crystal  symmetry  system  functional  result
CaSc2Pd4Ge4  Immm, #71  -  DFT (r2SCAN)  average volume of calcium atoms by Bader partitioning 13.6 Å³; average volume of scandium atoms by Bader partitioning 11.1 Å³; average volume of palladium atoms by Bader partitioning 20.0 Å³; average volume of germanium atoms by Bader partitioning 19.5 Å³
SrPdZnSb2  P4/nmm, #129  Sb-121 Moessbauer spectrometry  DFT (r2SCAN)  ⟨δ⟩ relative to InSb 0.28 mm/s
Sr5Au2Ga  I4/mcm, #140  -  DFT (r2SCAN)  cell volume per atom 34.0 Å³ per atom
ZnC2H6  P21/c  -  r2SCAN+rVV10  cell volume per atom 9.2 Å³ per atom
GaBi  C2/m, #12  -  r2SCAN+rVV10  ε″ (interband, 0.5 eV) 72; ε″ (interband, 0.75 eV) 38; ε″ (interband, 1 eV) 35; ε″ (interband, 1.25 eV) 31; ε″ (interband, 1.5 eV) 35; ε″ (interband, 2 eV) 21
Ca2Ni2Sn  C2/c, #15  -  DFT (r2SCAN)  Ni–Ni nearest-neighbor distance 2.42 Å; shortest Ni–Sn bond length 2.61 Å; shortest Ca–Ni bond length 2.99 Å
Th2Al2Se  R-3m  -  r2SCAN+rVV10  per-atom electron population of the occupied Se(4p) states 4.3; centroid of the occupied Se 4p PDOS (E_F = 0) -4.74 eV
Mo2Pd4Pt3  P-1, #2  -  DFT (r2SCAN)  Fermi-level density of states 0.71 per eV per atom
Sc2Ni4Ga3  Cmce, #64  -  DFT (r2SCAN)  L* value 78; CIELAB a* 2; CIE b* 6; CIELAB chroma C* 6
La3Ga4Ge2  C2/m, #12  -  DFT (r2SCAN)  Ga–Ga nearest-neighbor distance 2.45 Å; shortest Ga–Ge bond length 2.49 Å; shortest La–Ga bond length 3.16 Å
Al(SeO4)F  C2/c, #15  -  DFT (r2SCAN)  cell volume per atom 12.0 Å³ per atom
BaAuGa  P-6m2, #187  -  DFT (r2SCAN)  optical reflectivity R at 450 nm 54 %; optical reflectivity R at 550 nm 57 %; optical reflectivity R at 633 nm 55 %; optical reflectivity R at 650 nm 57 %
LaCu3Se3  P-31m, #162  -  DFT (r2SCAN)  cell volume per atom 21.2 Å³ per atom
Cr2(PO4)Br  P2_1/c, #14  -  r2SCAN+U  44 component of the elastic stiffness tensor in Voigt notation 28.1 GPa; 55 component of the elastic stiffness tensor in Voigt notation 18.1 GPa; 66 component of the elastic stiffness tensor in Voigt notation 36.2 GPa; 15 component of the elastic stiffness tensor in Voigt notation -18.3 GPa; 25 component of the elastic stiffness tensor in Voigt notation -7.5 GPa; 35 component of the elastic stiffness tensor in Voigt notation -4.2 GPa
Y6BiTe5  C2/m, #12  -  r2SCAN+rVV10  Fermi-level density of states 0.51 per eV per atom
Y4Mg3Ru2  P2/m, #10  Ru-99 Moessbauer spectrometry  DFT (r2SCAN)  δ_IS (Ru, rel. to Ru metal) 0.20 mm/s; e²qQ for Ru -0.53 mm/s; principal EFG component V_zz at the Ru site -6.90 ×10²¹ V/m²; electric field gradient asymmetry η at the ruthenium nucleus 0.58
Y2PtAg  P2_1/m, #11  -  DFT (r2SCAN)  D(E_F) with spin-orbit interaction 0.59 per eV per atom
C10H10CuN6O6  P-1, #2  -  r2SCAN+rVV10 shifted to the HSE06 gap  long-wavelength refractive index 1.70; ε_∞ 2.90; n at 589 nm 1.74; static electronic birefringence 0.189; birefringence Δn at 589 nm 0.214; Abbe coefficient 26
BiMgRuO6  P-31c, #163  -  hybrid DFT (HSE06)  theoretical band gap E_g 1.81 eV
Sr2LaPd2  P4/mbm, #127  -  DFT (r2SCAN)  L* value 75; CIELAB a* 3; CIE b* 7; CIELAB chroma C* 7
Sn3GeSe4  Pmn2_1, #31  -  r2SCAN+rVV10  per-atom electron population of the occupied Sn(5s) states 1.9; centroid of the occupied Sn 5s PDOS (E_VBM = 0) -6.25 eV; per-atom electron population of the occupied Sn(5p) states 1.8; per-atom electron population of the occupied Ge(4s) states 1.9; centroid of the occupied Ge 4s PDOS (E_VBM = 0) -7.50 eV; per-atom electron population of the occupied Ge(4p) states 2.0
MgHf5Rh6  Immm, #71  -  DFT (r2SCAN)  ε′(633 nm) -1.4; ε″(633 nm) 11
Li2TeBr6  P-31m, #162  -  r2SCAN+rVV10  electron effective mass in the ab plane 1.1 m0; electron mass parallel to the c-axis 0.79 m0
BaSrPd2As2  P-3m1  -  r2SCAN+rVV10  plasma frequency 4.52 eV; rms Fermi velocity ⟨v_F²⟩^(1/2) 5.30 ×10⁵ m/s; ρλ 17.1 ×10⁻¹⁶ Ω m²; smallest principal plasma frequency 1.04 eV; highest plasma frequency ω_p in any direction 5.49 eV; ρλ along the most favorable axis 12.2 ×10⁻¹⁶ Ω m²
Mg3ZnO4  Cmmm, #65  -  hybrid DFT (HSE06)  theoretical direct band gap 5.34 eV; theoretical band gap including spin-orbit coupling 5.29 eV
La3Rh2Pd2Ge4  Immm  -  DFT (r2SCAN)  λ_dip (reflectance) 560 nm; reflectivity at the bottom of the spectral dip 40 %
Sc5IrCu4  P4/mmm  -  DFT (r2SCAN)  average volume of scandium atoms by Bader partitioning 11.1 Å³; average volume of iridium atoms by Bader partitioning 25.6 Å³; average volume of copper atoms by Bader partitioning 21.9 Å³
PrRh3B  Pm-3m, #221  -  DFT (r2SCAN)  bare intraband plasma frequency ħω_p 3.75 eV; ħω of the lowest plasmon 7.49 eV; α_s (opaque sample) 49 %; visible light transmission (VLT) through a 10 nm film 17 %; mean interband ε″ (800–2500 nm) 14
BaVO2(AsO4)  P2_1/c, #14  -  DFT (r2SCAN)  average volume of barium atoms by Bader partitioning 24.6 Å³; average volume of vanadium atoms by Bader partitioning 6.6 Å³; average volume of arsenic atoms by Bader partitioning 7.6 Å³; average volume of oxygen atoms by Bader partitioning 15.3 Å³
Mg5Pd6Ga  Immm, #71  -  DFT (r2SCAN)  Fermi-level density of states 0.38 per eV per atom
Sc2CrInC  P4/mmm, #123  -  r2SCAN+SOC  MAE per unit volume -0.77 MJ/m³; magnetic anisotropy ΔE -0.41 meV per magnetic atom
Ba2NiRhGa6  R-3m  -  DFT (r2SCAN)  average QTAIM charge of Ba 1.18 e; average QTAIM charge of Ni -0.59 e; average QTAIM charge of Rh -1.03 e; average QTAIM charge of Ga -0.12 e